1. cubic yttrium platinum antimonide (YPtSb) (F-43m): DFT-r2SCAN low-frequency dielectric constant 19.3
2. tetragonal Sn2Zn2BaO7 (I4/mmm): DFT-r2SCAN mean phonon frequency ⟨ω⟩ for Ba atoms 103 cm⁻¹, mean phonon frequency ⟨ω⟩ for Zn atoms 172 cm⁻¹, mean phonon frequency ⟨ω⟩ for Sn atoms 216 cm⁻¹, mean phonon frequency ⟨ω⟩ for O atoms 394 cm⁻¹
3. monoclinic Sr3B2S6 (C2/c): DFT-r2SCAN highest LO frequency of the IR-active modes 888 cm⁻¹
4. hexagonal Nb4BaO11 (P6322): DFT-r2SCAN volume 13.5 A^3/atom
5. LiAlSi2O6 (C2/c): DFT-r2SCAN root mean square displacement (RMSD) of Si along the crystallographic a axis at 298 K 0.057 Å, √⟨u_b²⟩ of Si at 298 K 0.064 Å, √⟨u_c²⟩ of Si at 298 K 0.057 Å, root mean square displacement (RMSD) of O along the crystallographic a axis at 298 K 0.075 Å, √⟨u_b²⟩ of O at 298 K 0.085 Å, √⟨u_c²⟩ of O at 298 K 0.080 Å
6. cubic Ga4Ir4Sr3 (I-43m): DFT-r2SCAN rms vibrational amplitude of strontium along a single axis at T = 0 K 0.047 Å, rms vibrational amplitude of iridium along a single axis at T = 0 K 0.030 Å, rms vibrational amplitude of gallium along a single axis at T = 0 K 0.042 Å
7. orthorhombic InP4N7 (Pmn21): DFT-r2SCAN (remark: signs depend on the cell's orientation) piezoelectric matrix element e15 (stress-charge form) -0.11 C/m², piezoelectric matrix element e24 (stress-charge form) -0.05 C/m², piezoelectric matrix element e31 (stress-charge form) -0.66 C/m², piezoelectric matrix element e32 (stress-charge form) -0.53 C/m², piezoelectric matrix element e33 (stress-charge form) -0.08 C/m²
8. monoclinic BaAgC2O6 (C2/c): r2SCAN and HSE06 strongest IR peak position 1274 cm⁻¹, intensity of the strongest IR band 3731 km/mol, IR intensity summed over all modes 9462 km/mol, highest LO frequency of the IR-active modes 1549 cm⁻¹